1. Si dangling bond back-bonded to three Si atoms near the HfO2/Si(001) interface, 0.6 Å into the Si from interface 1, the upper (001) face of Si against HfO2, total charge -1, reaction: Si-H + H in a bond of the channel → bare Si + H2: r2SCAN (remark: one path at one site in one model; the products have a lower arrangement; the same calculation in HSE06 missed its lab check) energy of the final state relative to the neutral dangling bond alone, H2 in the gas and an electron at the conduction edge of Si 0.35 eV